Simulation summary

[DFT (r2SCAN)] Hg2GeSiBi4 (space group I-4): volume = 34.5 Å³ per atom
[TM] In2SSe2 (space group Cm): volume = 27.6 Å³ per atom